We ran PBE+D3(BJ) on the point defect P_{Te} (next to 3 Pd) in PdPtTe₂ (R3m) (site fraction 1/14) and found that its substitution energy is 0.70 eV.
When the point defect P_{Se} in Mg₂Cd₂SeTe₃ (Amm2) (site fraction 1/4) is calculated with PET-OMat-S (machine-learned potential), the substitution energy is 1.65 eV.
We ran r2SCAN meta-GGA on the point defect Al_{Ge} (next to 3 S) in Ge₂SSe (Pmn2₁) (site fraction 1/16) (remark: doubtful: it includes the strain energy of another functional's geometry) and found that its substitution energy is -0.13 eV.
We ran WC on the point defect Au_{Pt} (12-fold site) in Pt₅HgP (P4/mmm) (site fraction 1/20) (remark: doubtful: it includes the strain energy of another functional's geometry) and found that its substitution energy is -0.01 eV.
We ran DFT (PBE) on the point defect P_{Si} (site 1 of 3) in SnSiC₂ (P3m1) (site fraction 1/9) (remark: doubtful: it includes the strain energy of another functional's geometry) and found that its substitution energy is 1.98 eV.
When the point defect Ge_{Al} in In₂AlAs₂Sb (P3m1) (site fraction 1/4) is calculated with AM05 (remark: doubtful: it includes the strain energy of another functional's geometry), the substitution energy is 1.05 eV.
When the point defect Sn_{In} in YScInN₃ (Imm2) (site fraction 1/9) is calculated with r2SCAN meta-GGA, the substitution energy is 1.26 eV.
When the point defect Ti_{Ta} in TaRu (R3̄m) (site fraction 1/16) is calculated with DFT (PBEsol), the substitution energy is -0.60 eV.
We ran SevenNet-0 (machine-learned potential) on Mg substituting for Li in ferroelectric LiNbO3 (R3c) (1 in 8) and found that its substitution energy is -1.28 eV.
When the point defect Cl_{Se} (4-fold site) in wilkmanite (Ni₃Se₄) (C2/m) (site fraction 1/16) is calculated with PET-OMAD-S (machine-learned potential), the substitution energy is 0.09 eV.
We ran PBE+D3 on the point defect B_{Sn} in zinc-blende SnSi (site fraction 1/16) (remark: doubtful: it includes the strain energy of another functional's geometry) and found that its substitution energy is 0.73 eV.
We ran PET-OMat-S (machine-learned potential) on Ti substituting for In in InGa2AlO6 (R3) (1 in 4) and found that its substitution energy is -3.25 eV.